Calculated properties

F$_6$HgNa$_2$ in P$\bar{1}$
functional: r2SCAN meta-GGA
crystallographic density D$_x$: 4.59 g/cc
energy relative to competing phases: 44 meV/atom
cohesive energy (E$_{coh}$): 2.74 eV atom⁻¹
DOS(E$_F$): 0.58 per eV per atom

F$_4$FeLi in Cmmm
functional: r²SCAN+U
crystallographic density D$_x$: 3.55 g/cc
energy relative to competing phases: 15 meV/atom

CsGaCl4 in Cc
functional: optB86b-vdW
crystallographic density D$_x$: 3.08 g/cc
energy relative to competing phases: 9 meV/atom

Mn2Ge2P in P-4c2
functional: DFT (PBE)
crystallographic density D$_x$: 7.13 g/cc
energy relative to competing phases: 144 meV/atom
cohesive energy (E$_{coh}$): 3.92 eV atom⁻¹
DOS(E$_F$): 0.60 per eV per atom

AgAsSe$_2$ in R3m
functional: r²SCAN+rVV10
crystallographic density D$_x$: 6.11 g/cc
energy relative to competing phases: 96 meV/atom
cohesive energy (E$_{coh}$): 2.95 eV atom⁻¹

CuSbTi in Cmcm
functional: r2SCAN meta-GGA
crystallographic density D$_x$: 7.61 g/cc
energy relative to competing phases: 175 meV/atom
cohesive energy (E$_{coh}$): 3.91 eV atom⁻¹
DOS(E$_F$): 0.34 per eV per atom

ClIPd in P$\bar{1}$
functional: r²SCAN+rVV10
crystallographic density D$_x$: 5.27 g/cc
energy relative to competing phases: 37 meV/atom
cohesive energy (E$_{coh}$): 2.86 eV atom⁻¹

ZnNiMn3O8 in P1
functional: DFT (PBE)
crystallographic density D$_x$: 5.28 g/cc
energy relative to competing phases: 28 meV/atom
cohesive energy (E$_{coh}$): 4.77 eV atom⁻¹

BaSbO3 in Fm-3m
functional: r2SCAN meta-GGA
crystallographic density D$_x$: 6.68 g/cc
energy relative to competing phases: 70 meV/atom
cohesive energy (E$_{coh}$): 4.82 eV atom⁻¹

FOSc in Pmmn
functional: rev-vdW-DF2
crystallographic density D$_x$: 3.72 g/cc
energy relative to competing phases: 55 meV/atom

Ba$_2$BiH in P4/nmm
functional: r²SCAN+rVV10
crystallographic density D$_x$: 6.16 g/cc
energy relative to competing phases: -46 meV/atom
cohesive energy (E$_{coh}$): 3.38 eV atom⁻¹

Y2Hf2O7 in P1
functional: r2SCAN meta-GGA
crystallographic density D$_x$: 7.66 g/cc
cohesive energy (E$_{coh}$): 7.56 eV atom⁻¹

Ba$_2$O$_3$Rb$_2$ in C2/m
functional: r²SCAN+rVV10
crystallographic density D$_x$: 4.64 g/cc
energy relative to competing phases: 45 meV/atom
cohesive energy (E$_{coh}$): 4.15 eV atom⁻¹

BPO4 in C2221
functional: r2SCAN meta-GGA
crystallographic density D$_x$: 2.87 g/cc
energy relative to competing phases: 17 meV/atom
cohesive energy (E$_{coh}$): 5.92 eV atom⁻¹
measured: BPO4 (high-cristobalite type, I-4): density 2.802 g/cm³ (X-ray density)

CrMg$_2$O$_6$Ru in R3
functional: r²SCAN+U
crystallographic density D$_x$: 4.86 g/cc
energy relative to competing phases: 18 meV/atom

BaNi3Zn2Si3 in Cmcm
functional: r²SCAN+rVV10
crystallographic density D$_x$: 6.23 g/cc
energy relative to competing phases: 42 meV/atom
cohesive energy (E$_{coh}$): 4.30 eV atom⁻¹
DOS(E$_F$): 0.37 per eV per atom

NiSeSi in Pca2$_1$
functional: r²SCAN+rVV10
crystallographic density D$_x$: 6.02 g/cc
energy relative to competing phases: 174 meV/atom
cohesive energy (E$_{coh}$): 4.49 eV atom⁻¹

Ag$_4$AlCa$_4$ in I4/mmm
functional: r2SCAN meta-GGA
crystallographic density D$_x$: 4.34 g/cc
energy relative to competing phases: 35 meV/atom
cohesive energy (E$_{coh}$): 2.89 eV atom⁻¹
DOS(E$_F$): 0.62 per eV per atom

corderoite (Hg3S2Cl2) in I213
functional: r2SCAN meta-GGA
crystallographic density D$_x$: 6.60 g/cc
energy relative to competing phases: -64 meV/atom
cohesive energy (E$_{coh}$): 1.96 eV atom⁻¹
measured: density 6.827 g/cm³ (corderoite, from X-ray cell)

F$_6$KMoV in Cm
functional: r²SCAN+U
crystallographic density D$_x$: 3.57 g/cc
energy relative to competing phases: 30 meV/atom

FeO$_3$Tm in Pnma
functional: HSE06 hybrid DFT
crystallographic density D$_x$: 8.30 g/cc
energy relative to competing phases: 10 meV/atom
measured: density 8.155 g/cm³ (single crystal, X-ray density, X-ray diffraction)

LaScSi in I4/mmm
functional: r2SCAN meta-GGA
crystallographic density D$_x$: 4.56 g/cc
cohesive energy (E$_{coh}$): 4.91 eV atom⁻¹
DOS(E$_F$): 0.55 per eV per atom

TlMnCrO4 in P1
functional: r²SCAN+rVV10
crystallographic density D$_x$: 6.15 g/cc
energy relative to competing phases: 22 meV/atom
cohesive energy (E$_{coh}$): 4.92 eV atom⁻¹

I$_2$O$_3$Si$_2$ in P321
functional: DFT (PBE)
crystallographic density D$_x$: 2.78 g/cc
energy relative to competing phases: 36 meV/atom
cohesive energy (E$_{coh}$): 4.91 eV atom⁻¹

AsCo$_6$Mn$_3$Sn$_2$ in P$\bar{3}$m1
functional: r2SCAN meta-GGA
crystallographic density D$_x$: 9.06 g/cc
energy relative to competing phases: 16 meV/atom
cohesive energy (E$_{coh}$): 4.11 eV atom⁻¹
DOS(E$_F$): 0.30 per eV per atom

LiAsF6 in Fm-3m
functional: r2SCAN meta-GGA
crystallographic density D$_x$: 3.08 g/cc
cohesive energy (E$_{coh}$): 3.79 eV atom⁻¹

chalcopyrite As$_2$GeZn
functional: DFT (PBE)
crystallographic density D$_x$: 5.09 g/cc
energy relative to competing phases: -47 meV/atom
cohesive energy (E$_{coh}$): 2.86 eV atom⁻¹
DOS(E$_F$): 0.00 per eV per atom
measured: density 5.32 g/cm³ (chalcopyrite)

Zn3CrS4 in I222
functional: r²SCAN+rVV10
crystallographic density D$_x$: 3.99 g/cc
cohesive energy (E$_{coh}$): 3.48 eV atom⁻¹

AsCCa$_2$Sc in Pnma
functional: r²SCAN+rVV10
crystallographic density D$_x$: 3.33 g/cc
cohesive energy (E$_{coh}$): 4.66 eV atom⁻¹

F$_3$IrTe$_6$ in R$\bar{3}$c
functional: r²SCAN+rVV10
crystallographic density D$_x$: 6.37 g/cc
energy relative to competing phases: 150 meV/atom
cohesive energy (E$_{coh}$): 3.34 eV atom⁻¹

KCu4As2 in R-3m
functional: r2SCAN meta-GGA
crystallographic density D$_x$: 5.90 g/cc
energy relative to competing phases: -22 meV/atom
cohesive energy (E$_{coh}$): 3.39 eV atom⁻¹
DOS(E$_F$): 0.28 per eV per atom

Be$_3$F$_4$O in Ima2
functional: r2SCAN meta-GGA
crystallographic density D$_x$: 2.66 g/cc
energy relative to competing phases: 38 meV/atom
cohesive energy (E$_{coh}$): 5.53 eV atom⁻¹